{"compound": "Pt4Tl2Bi3I3", "space_group": "Cm", "method": "PET-MAD-S 1.6+D3(BJ) (machine-learned potential)", "formation energy [eV/atom]": -0.35}
{"compound": "TlGaPAs", "space_group": "#160", "system": "(112̄0) surface plane, 6.2 Å film", "method": "PBEsol", "electron affinity (EA) [eV]": 4.66}
{"compound": "HfN", "space_group": "P63/mmc", "system": "(10-10) surface, 8.1 Å film", "method": "vdW-DF-C09", "electron work function [eV]": 3.24, "experimental value": "HfN (Fm-3m): work function 3.7 eV"}
{"compound": "alpha-SnO", "system": "neutral Sn vacancy defect, under +0.5% of biaxial strain in the (001) plane, 32-atom cell", "method": "PBE+D3(BJ)", "mean radial shift ⟨Δr⟩ of the defect's first neighbours (negative if inward) [Å]": 0.193, "largest displacement magnitude among host-lattice atoms [Å]": 0.194}
{"compound": "CdMnZnTe₃ (cadmium manganese zinc telluride)", "space_group": "#44", "system": "(010) surface plane, 6.6 Å film", "method": "PBEsol", "total magnetic moment per atom [μ_B/atom]": 0.83}
{"compound": "Mo-Pt compound MoPt", "space_group": "#187", "system": "neutral antisite Pt on the Mo sublattice, under -1% of biaxial strain in the (0001) plane, 36-atom cell, Pt-rich", "method": "PET-OMAD-S (machine-learned potential)", "defect formation energy [eV]": -0.56}
{"compound": "AuCuSb₂ (gold copper antimonide)", "space_group": "#164", "method": "PET-MAD-S 1.6 (machine-learned potential)", "mean atomic volume [A^3/atom]": 21.4}
{"compound": "Ga₄Al₄P₇As", "space_group": "#156", "method": "WC", "remark": "doubtful: it includes the strain energy of another functional's geometry", "formation energy [eV/atom]": -0.48}